Calculated properties

At the r2SCAN level, V2Mn3Ga (Cmmm) shows a redness a* less yellowness b* of 0.0.